DFT results

- LaCo3Pd2 (Cmmm): DFT-r2SCAN longest center-to-vertex distance in the Co coordination polyhedron 2.650 Å
- Co4AlIn2Ge (Pmmm): DFT-r2SCAN longest center-to-vertex distance in the Co coordination polyhedron 3.091 Å